Simulation summary

r²SCAN shifted to the HSE06 gap run on zircon-type LuPO4 finished: onset of direct absorption at 1 per μm = 8.47 eV, computed onset above band gap = 0.44 eV, onset of direct absorption at 10 per μm = 8.55 eV, direct absorption at 589 nm = 0.00 per μm, efficiency of an ideal solar cell 0.5 μm thick by direct absorption = 0.0 %
r²SCAN+rVV10 shifted to the HSE06 gap run on C14H18O7 in P2_1, no. 4 finished: onset of direct absorption at 1 per μm = 5.63 eV, computed onset above band gap = 0.02 eV, onset of direct absorption at 10 per μm = 5.65 eV, direct absorption at 589 nm = 0.00 per μm, efficiency of an ideal solar cell 0.5 μm thick by direct absorption = 0.0 %
r²SCAN+U shifted to the HSE06 gap run on Li4FeTaO6 in C2 finished: onset of direct absorption at 1 per μm = 3.97 eV, computed onset above band gap = 0.11 eV, onset of direct absorption at 10 per μm = 4.76 eV, direct absorption at 589 nm = 0.00 per μm, efficiency of an ideal solar cell 0.5 μm thick by direct absorption = 0.0 %
r²SCAN+U shifted to the HSE06 gap run on YCrSeO6 in P-31c, no. 163 finished: onset of direct absorption at 1 per μm = 3.96 eV, computed onset above band gap = 0.14 eV, onset of direct absorption at 10 per μm = 4.20 eV, direct absorption at 589 nm = 0.00 per μm, efficiency of an ideal solar cell 0.5 μm thick by direct absorption = 0.0 %
r²SCAN+rVV10 shifted to the HSE06 gap run on SrAl2Te2Se2 in Cccm, no. 66 finished: onset of direct absorption at 1 per μm = 3.64 eV, computed onset above band gap = 0.75 eV, onset of direct absorption at 10 per μm = 3.87 eV, direct absorption at 589 nm = 0.00 per μm, efficiency of an ideal solar cell 0.5 μm thick by direct absorption = 0.6 %
r²SCAN shifted to the HSE06 gap run on P2Te3O11 in P2_1/c, no. 14 finished: onset of direct absorption at 1 per μm = 4.88 eV, computed onset above band gap = 0.01 eV, onset of direct absorption at 10 per μm = 5.22 eV, direct absorption at 589 nm = 0.00 per μm, efficiency of an ideal solar cell 0.5 μm thick by direct absorption = 0.0 %
r²SCAN shifted to the HSE06 gap run on NaAc2TaO6 in P2_1/c, no. 14 finished: onset of direct absorption at 1 per μm = 5.98 eV, computed onset above band gap = 0.18 eV, onset of direct absorption at 10 per μm = 6.14 eV, direct absorption at 589 nm = 0.00 per μm, efficiency of an ideal solar cell 0.5 μm thick by direct absorption = 0.0 %
r²SCAN+rVV10 shifted to the HSE06 gap run on Ba4Ge3S9Cl2 in P6_3, no. 173 finished: onset of direct absorption at 1 per μm = 3.86 eV, computed onset above band gap = 0.08 eV, onset of direct absorption at 10 per μm = 4.16 eV, direct absorption at 589 nm = 0.00 per μm, efficiency of an ideal solar cell 0.5 μm thick by direct absorption = 0.2 %
r²SCAN shifted to the HSE06 gap run on CsY(NH2)4 in C2/c, no. 15 finished: onset of direct absorption at 1 per μm = 4.09 eV, computed onset above band gap = 0.15 eV, onset of direct absorption at 10 per μm = 5.44 eV, direct absorption at 589 nm = 0.00 per μm, efficiency of an ideal solar cell 0.5 μm thick by direct absorption = 0.0 %
r²SCAN shifted to the HSE06 gap run on Hf15SiO32 in P1, no. 1 finished: onset of direct absorption at 1 per μm = 5.97 eV, computed onset above band gap = 0.11 eV, onset of direct absorption at 10 per μm = 6.64 eV, direct absorption at 589 nm = 0.00 per μm, efficiency of an ideal solar cell 0.5 μm thick by direct absorption = 0.0 %
r²SCAN shifted to the HSE06 gap run on SbBO4 in I4_1/amd, no. 141 finished: onset of direct absorption at 1 per μm = 4.48 eV, computed onset above band gap = 0.96 eV, onset of direct absorption at 10 per μm = 5.17 eV, direct absorption at 589 nm = 0.00 per μm, efficiency of an ideal solar cell 0.5 μm thick by direct absorption = 0.0 %
r²SCAN shifted to the HSE06 gap run on GdYO2(OH)2 in Pm, no. 6 finished: onset of direct absorption at 1 per μm = 6.13 eV, computed onset above band gap = 0.50 eV, onset of direct absorption at 10 per μm = 6.35 eV, direct absorption at 589 nm = 0.00 per μm, efficiency of an ideal solar cell 0.5 μm thick by direct absorption = 0.0 %
r²SCAN+rVV10 shifted to the HSE06 gap run on C23H29O4P in P1, no. 1 finished: onset of direct absorption at 1 per μm = 5.29 eV, computed onset above band gap = 0.04 eV, onset of direct absorption at 10 per μm = 5.44 eV, direct absorption at 589 nm = 0.00 per μm, efficiency of an ideal solar cell 0.5 μm thick by direct absorption = 0.0 %
r²SCAN shifted to the HSE06 gap run on LaBiV2O8 in I-4m2, no. 119 finished: onset of direct absorption at 1 per μm = 4.71 eV, computed onset above band gap = 0.25 eV, onset of direct absorption at 10 per μm = 4.75 eV, direct absorption at 589 nm = 0.00 per μm, efficiency of an ideal solar cell 0.5 μm thick by direct absorption = 0.0 %
r²SCAN+rVV10 shifted to the HSE06 gap run on C17H14S in P-1, no. 2 finished: onset of direct absorption at 1 per μm = 4.18 eV, computed onset above band gap = 0.18 eV, onset of direct absorption at 10 per μm = 4.23 eV, direct absorption at 589 nm = 0.00 per μm, efficiency of an ideal solar cell 0.5 μm thick by direct absorption = 0.0 %
r²SCAN+rVV10 shifted to the HSE06 gap run on KTcBrCl6 in C2, no. 5 finished: onset of direct absorption at 1 per μm = 2.90 eV, computed onset above band gap = 0.01 eV, onset of direct absorption at 10 per μm = 3.73 eV, direct absorption at 589 nm = 0.00 per μm, efficiency of an ideal solar cell 0.5 μm thick by direct absorption = 5.4 %
r²SCAN+rVV10 shifted to the HSE06 gap run on Tl2Mg(CO3)2 in R-3 finished: onset of direct absorption at 1 per μm = 4.52 eV, computed onset above band gap = 0.94 eV, onset of direct absorption at 10 per μm = 4.56 eV, direct absorption at 589 nm = 0.00 per μm, efficiency of an ideal solar cell 0.5 μm thick by direct absorption = 0.0 %
r²SCAN+U shifted to the HSE06 gap run on Sr2Ni(PO4)2 in P2_1/c, no. 14 finished: onset of direct absorption at 1 per μm = 5.92 eV, computed onset above band gap = 0.60 eV, onset of direct absorption at 10 per μm = 6.39 eV, direct absorption at 589 nm = 0.00 per μm, efficiency of an ideal solar cell 0.5 μm thick by direct absorption = 0.0 %
r²SCAN+rVV10 shifted to the HSE06 gap run on TlF5 in Cm finished: onset of direct absorption at 1 per μm = 5.02 eV, computed onset above band gap = 0.39 eV, onset of direct absorption at 10 per μm = 5.22 eV, direct absorption at 589 nm = 0.00 per μm, efficiency of an ideal solar cell 0.5 μm thick by direct absorption = 0.0 %
r²SCAN+rVV10 shifted to the HSE06 gap run on C11H11ClN2O in P2_1, no. 4 finished: onset of direct absorption at 1 per μm = 3.61 eV, computed onset above band gap = 0.00 eV, onset of direct absorption at 10 per μm = 3.62 eV, direct absorption at 589 nm = 0.00 per μm, efficiency of an ideal solar cell 0.5 μm thick by direct absorption = 0.8 %
r²SCAN+rVV10 shifted to the HSE06 gap run on C10H9NO in P21 finished: onset of direct absorption at 1 per μm = 4.27 eV, computed onset above band gap = 0.00 eV, onset of direct absorption at 10 per μm = 4.33 eV, direct absorption at 589 nm = 0.00 per μm, efficiency of an ideal solar cell 0.5 μm thick by direct absorption = 0.0 %
r²SCAN shifted to the HSE06 gap run on Rb2NaTiOF5 in I4mm, no. 107 finished: onset of direct absorption at 1 per μm = 6.18 eV, computed onset above band gap = 0.11 eV, onset of direct absorption at 10 per μm = 6.96 eV, direct absorption at 589 nm = 0.00 per μm, efficiency of an ideal solar cell 0.5 μm thick by direct absorption = 0.0 %
r²SCAN shifted to the HSE06 gap run on Li3BO3 in P21/c finished: onset of direct absorption at 1 per μm = 7.93 eV, computed onset above band gap = 0.66 eV, onset of direct absorption at 10 per μm = 8.66 eV, direct absorption at 589 nm = 0.00 per μm, efficiency of an ideal solar cell 0.5 μm thick by direct absorption = 0.0 %
r²SCAN shifted to the HSE06 gap run on Na2Al2SiS6 in Cc, no. 9 finished: onset of direct absorption at 1 per μm = 4.83 eV, computed onset above band gap = 0.51 eV, onset of direct absorption at 10 per μm = 5.43 eV, direct absorption at 589 nm = 0.00 per μm, efficiency of an ideal solar cell 0.5 μm thick by direct absorption = 0.0 %